formula; symmetry; case; method; remark; result
InAl3As4; P-43m; interstitial K, an ordered alloy; r²SCAN; this charge state isn't settled; distance from the K atom to its nearest neighbour, As (charge -1) 2.83 Å
In3AlAs4; P-43m; K on In's site, an ordered alloy; DD-RSH-CAM; -; "distance from the K atom to its nearest neighbour, As (charge 0) 2.96 Å; displacement of the K atom from the lattice site (charge 0) 0.87 Å; distance from the K atom to its nearest neighbour, As (charge -1) 2.87 Å; displacement of the K atom from the lattice site (charge -1) 0.77 Å; distance from the K atom to its nearest neighbour, As (charge -2) 2.96 Å; displacement of the K atom from the lattice site (charge -2) 0.87 Å"